Computed values

HSE06 on r²SCAN geometries gives an O atom (bonded to 1 In, 1 Ga and 2 Zn at 1.87 to 2.14 Å) (the higher in coupling of 2 such) in amorphous phase of In-Ga-Zn-O with 1:1:4 cation stoichiometry (pristine structure from quench run 5) (remark: such values missed their lab check; a learned potential made the glass) a C_Q(¹⁷O) of 3.11 MHz. r²SCAN predicts that an In atom (bonded to 4 O; to 5 O without the defect; 3.29 Å from the defect) at an O vacancy (charge +2; the missing O was bonded to 2 In and 1 Zn; nearest metals Zn at 2.3 Å, In at 2.5 Å, In at 2.9 Å, Zn at 3.2 Å and In at 3.2 Å) in amorphous In-Zn oxide (In:Zn = 5:1) (remark: such values missed their lab check, which had only other elements; a learned potential made the glass) has a ¹¹⁵In C_Q of -213 MHz and a quadrupolar asymmetry of 0.69. ωB97M-V/SMD//B3LYP-D4 predicts that SiF3–OSi(OH)3 + H2O (aqueous Si–O cleavage, SiO2 cluster model) (no explicit water beyond the model, etchant concentration 1 mol·L⁻¹, associative mechanism) (remark: this method missed its lab check) has a Gibbs free energy of the product complex relative to the separated reactants at 25 °C of 20.7 kJ mol⁻¹. r²SCAN gives Mg on Al's site at the Al core of the 30° Shockley partial in AlP (F-43m) (Burgers vector 1/6⟨112⟩, line along ⟨110⟩, glide plane (111), core structure: glide set, with its core atoms paired along the line, one defect per 15.5 Å of line) (remark: not checked against measurements) a charge transition level ε(0/-1) in the bulk, relative to the VBM of 0.12 eV. r²SCAN predicts that H(i)–H(i) in CdTe (charge 0, D2d symmetry, atom: the other of the defect's two H, with 1 H as neighbours) has an Einstein wavenumber ν̃_E in the stiffest direction with the remaining atoms held fixed of 3019 cm⁻¹ and a middle principal Einstein frequency of the atom with the rest of the lattice held fixed of 432 cm⁻¹. r²SCAN+rVV10 gives a shorted capacitor of polar (Pca21) Hf0.5Zr0.5O2 (111) between Pt(111) electrodes (6 cation planes thick, ordered alloy, fcc Pt strained to fit the film, abrupt single-domain model, polarization counted from cubic fluorite, with W in place of all the outermost cations and 1 O added for each outermost cation at its top interface, polarized away from the top interface, at the interface that the polarization points toward) (remark: not checked against measurements; an electrode reconstructed; the film became distorted at an interface) a distance between the film's outermost cation plane and the first electrode plane of 2.75 Å, a buckling Δz of the first electrode plane of 0.32 Å, a Q_Bader/A of the electrode's nearer half of -1.80 e/nm², an average Bader charge of the film's outermost O atoms of -1.23 e and a maximum vertical offset Δz of the film's O from its outermost cations (positive toward the electrode) of 0.81 Å. binary-encounter-Bethe (BEB) theory on G0W0 levels//ωB97X-D3(BJ) gives gaseous Ru(PhEt)(cod) (name: (1,5-cyclooctadiene)(ethylbenzene)ruthenium) (remark: not checked against measurements) a total electron ionization (EI) cross-section maximum of 52.1 Å² and an incident electron energy at maximum ionization cross section of 70 eV. r²SCAN+rVV10//rev-vdW-DF2 gives Ru(dmpd)2 adsorbed on Ru(0001) precovered with 10.1 H per nm² (1.59 nm² cell, dmpd: 2,4-dimethylpentadienyl) (remark: the same calculation in rev-vdW-DF2 missed its lab check on clean surfaces; the search may have missed a lower arrangement of the layer) an adsorption energy E_ads (negative = bound) of -1.61 eV and an adsorption energy difference from the bare surface (positive if weaker) of 0.35 eV. r²SCAN molecular dynamics predicts that the recoil ejection of ZrBr3 from the surface of ZrO2(-111) (monoclinic), bare then modified, O ⟶ 2 Br at 6.8 nm⁻² (single 2.348 eV recoil event, entire ZrBr3 fragment knocked perpendicularly away from the surface, initially held by 3 Zr–Br bonds with its Zr atom 2.12 Å lower than the highest atom, lateral cell area 1.33 nm², 0 K) (remark: may be off, as the trajectory didn't conserve energy well) has a ΔE_pot at 545.03 fs of 1.24 eV and a ΔE_pot at 701.02 fs of 0.92 eV. HSE06 predicts that As_Ga near the Al2O3/In0.5Ga0.5As(110) interface (9.1 Å into the In0.5Ga0.5As from interface 2, the lower (110) face of In0.5Ga0.5As against Al2O3, at a site bonded to 4 As, Fermi level at the VBM of In0.5Ga0.5As, against grey As and α-Ga) (remark: one site in one model; a hybrid's energy for a metal is a doubtful reference; not checked against measurements) has a formation energy for a defect charge of +2 of 1.65 eV, a formation energy for a defect charge of +1 of 1.84 eV and a formation energy for a defect charge of 0 of 2.37 eV. PBEsol on HSE06 geometries gives Si(Al)–Ti(Al) in AlN (charge -1, spin 3/2, about C1 symmetry, nucleus: Al with 4 N at 1.85 to 1.91 Å, 5.24 Å from the atom with the most spin) (remark: the isotropic part lacks core polarization) an a_iso(²⁷Al) of 20.6 MHz and an axial part b of the aluminum-27 hyperfine interaction (A∥ = A_iso + 2b) of 0.73 MHz. r²SCAN on r²SCAN+rVV10 geometries gives a surface Cu atom (bonded to 2 H and O, and to C of the adsorbate; 0.6 Å below the adsorbate-free surface's top heavy atom) beside reacted AlMe2(OiPr) (split into C4H10AlO (on Cu and O) and CH3 (on O)) on bare Cu2O(111) (coverage 0.81 per nm²) (remark: another termination may be more stable; the surface is metastable, as it has a lower form; includes a rearrangement of the slab; other products may be lower) an atoms-in-molecules (AIM) charge on Cu in the ground state of 0.54 e and a Q_Bader of Cu (final state, incl. core-hole charge) of 1.08 e. optB88-vdW//rev-vdW-DF2 predicts that splitting of RhCl(PF3)2* into RhCl(PF3)* and PF3* on the (111) face of rhodium with preadsorbed oxygen at 10.2 × 10¹⁴ cm⁻² (cell cross-section 1.57 nm^2) (remark: the same calculation in rev-vdW-DF2 missed its lab check on clean surfaces' barriers; the barrier may be too high, as the path starts above the reactants' lowest state) has an energy barrier for the surface reaction from the adsorbed initial state of 1.18 eV, an Ea,app (from the gas-phase reactant) of -1.24 eV and a difference in gas-referenced transition-state energy between the covered and clean surfaces (covered − clean) of 2.03 eV. r²SCAN+rVV10 predicts that the P21/c monoclinic phase of Hf0.5Zr0.5O2 with Pr dopants at 18.8% of cation sites and charge-neutralizing O vacancies at 4.69% of sites (fully relaxed Hf13Zr13Pr6O61 supercell, one special quasi-random structure) (remark: not checked against measurements) has a mean electronic dielectric constant of 4.57. optB86b-vdW on r²SCAN geometries predicts that dissolved Be in RuSi (Pm-3m) (rich limits set by the pure elements or spontaneous vacancies, ignoring other compounds) (remark: the same calculation in r2SCAN missed its lab check; may not be converged with the cell's size; this route is in doubt) has an equilibrium activation energy for diffusion by the Si vacancy mechanism, relative to its most stable site (Ru-rich limit) of 2.11 eV and an equilibrium activation energy for diffusion by the Si vacancy mechanism, relative to its most stable site (Si-rich limit) of 2.71 eV. r²SCAN + one-dimensional multiphonon theory with HSE06 coupling predicts that C(B) in c-BN (net spin moment: 1 μB for charge 0, 0 μB for charge -1) (remark: one charge is never the lowest (negative U); such values missed their lab check badly, and real capture can be far faster) has a direct multiphonon-emission cross section for conduction-band electron capture at 300 K, q = 0 of 6.5e-16 cm².